Computed values

HSE06 ΔSCF on r²SCAN geometries run on amorphous In-Ga-Zn-O (In:Ga:Zn = 5:1:6), In atom (with a share of the trapped electrons; neighbours O at 2.08, 2.11 and 2.18 Å; nearest metal In at 2.96 Å; 1.5 Å from the defect) at an O vacancy (charge 0; the missing O was bonded to 3 In; nearest metals In at 1.5 Å, In at 2.2 Å, In at 2.6 Å, In at 3.5 Å and Zn at 3.5 Å) (remark: not checked against measurements; a learned potential made the glass; includes a lasting rearrangement of the glass) finished: In 3d chemical shift in binding energy, referenced to the average of all In sites in the defect-free film = -0.22 eV
HSE06 hybrid DFT run on h-BN, Mg substitutional on B neighboring a N antisite on the B site, at the measured lattice, charge 0, spin 1/2, about C1 symmetry, nucleus: N with 3 B at 1.43 to 1.44 Å, 2.87 Å from the atom with the most spin finished: isotropic ¹⁴N hfcc = 1.24 MHz, ¹⁴N anisotropic hyperfine constant b (A∥ = a + 2b) = 1.82 MHz, ¹⁴N nuclear quadrupole coupling constant = -0.28 MHz, electric field gradient asymmetry parameter = 0.65, spin density integrated over the atom's Voronoi cell = 0.033 electrons, PAW-sphere s spin population of the atom = 0.001 electrons
r²SCAN-D4/SMD//B3LYP-D4 run on aqueous-phase oxidation of SiH(OH)-Si at its Si-Si bond (edge site, H-passivated Si10 cluster, (100) model) by peracetic acid with HF, 3 further explicit waters, etchant at 1 mol/L, its parts already together, multistep oxidation (remark: this method missed its lab check) finished: Gibbs free energy barrier at 25 °C (largest rise from the reactants or any preceding minimum) = 60.4 kJ/mol, log10(k_Eyring/s⁻¹) per bond at 25 °C with 1 mol/L pre-associated etchant = 2.2
r²SCAN molecular dynamics run on bare MgO(100), one impact of a neutral 15 eV Ar atom, incident along the normal, aimed at a point 0.1 Å from the highest Mg atom, on a line that passes 0.10 Å from Mg at the top and 0.09 Å from O 2.1 Å below the top, slab at 0 K, at the moment of the greatest force on the projectile (remark: the total energy wasn't well conserved; one trajectory, not a mean) finished: kinetic energy (KE) of the impinging particle = 3.72 eV